Calculated properties

compound, theory, result
gas-phase reaction NiHCl + H₂ → NiH₂ + HCl, ωB97X-D3(BJ), Ni-Cl distance (reacting bond in the first reactant) 2.12 Å; Ni-Cl Mayer bond order (reacting bond in the first reactant) 0.98; Hirshfeld charge on the Ni in the first reactant 0.42 e; H-H distance (reacting bond in the second reactant) 0.76 Å; H-H Mayer bond order (reacting bond in the second reactant) 1.00
NiCl + SiCl₄ abstraction channel of the gas-phase NiCl₂ + SiCl₃ reaction, ωB97X-D3(BJ), Ni-Cl distance (reacting bond in the first reactant) 2.07 Å; Ni-Cl Mayer bond order (reacting bond in the first reactant) 1.15; Hirshfeld charge on the Ni in the first reactant 0.41 e